Computed values

| Compound | Case | Method | Remark | Activation barrier from the adsorbed reactant [eV] |
|---|---|---|---|---|
| CH$_2$C(CH$_2$)CO(ads) → CH$_2$CCH$_2$(ads) + CO(ads) on Ru(0001) | - | rev-vdW-DF2 | this method missed its lab check | 0.43 |
| MoO$_2$Cl$_2$(a) → MoO$_2$Cl(a) + Cl(a) on the Mo(321) surface with a preadsorbed oxygen density of 10.8 atoms/nm² | surface cell area 1.11 nm² | rev-vdW-DF2 | this method missed its lab check on clean surfaces' barriers; the layer rearranges into a higher form than its reference, and a lower one may exist; an adsorbed state may be short-lived; further bonds break past the saddle | 0.18 |